Simulation summary

Crystal, Symmetry, System, Functional, Remark, Result
ZrHfS4, #11, "(010)-oriented surface, 7.5 Å slab", PBE, -, calculated band gap 1.17 eV
Ni2ScLuSb2, #160, "neutral Ni vacancy defect (Vac_Ni) (next to 3 Lu, 4 Sb and 1 Sc), 24-atom supercell, referenced to the pure elements", PBE, doubtful: it includes the strain energy of another functional's geometry, formation energy 0.71 eV
LaCsS2, #166, "Hf-on-La substitution (Hf_La), 1 in every 7 substituted", PBEsol, -, "unit-cell edge length a 4.197 Å; unit-cell edge length c 23.78 Å; doped-site bond distance d_avg, averaged over the 6 nearest neighbours 2.598 Å; ΔV_atom/V_atom -4.085 %"
Be2CaAs2, #164, -, SCAN, doubtful: it includes the strain energy of another functional's geometry, formation enthalpy -0.73 eV atom⁻¹
Cs2HgO2, I4/mmm, "(110) surface, 12.8 Å film", HSE06@PBE, -, calculated band gap 3.54 eV
GeSi4C, Cm, "(010) surface, 3.6 Å film", PBEsol, -, EA 4.32 eV
niobium diselenide, #194, "two-dimensional structure, 1-layer", PET-MAD-S 1.6 (machine-learned potential), doubtful: it includes the strain energy of another functional's geometry, formation enthalpy -0.96 eV atom⁻¹
TiLaGe2, #63, "(001)-oriented surface, 6.2 Å slab", PBEsol, -, DOS within ~0.2 eV of EF 1.255 states/eV per atom
NbS2, -, sheet, PBEsol, -, electron work function 6.11 eV
InAl2Ga3N6, #157, -, PBEsol0, -, calculated band gap 4.02 eV
Mo4S4Se3Te, #6, "Nb-on-Mo substitution (Nb_Mo) (next to 5 S and 1 Se), with 12.5% niobium", LDA, -, calculated maximum gap around the Fermi energy 0.470 eV; calculated HOMO-LUMO gap 0.000 eV
Bi3Se4, #166, -, r²SCAN+rVV10, -, DOS within ~0.4 eV of EF 0.332 states/eV per atom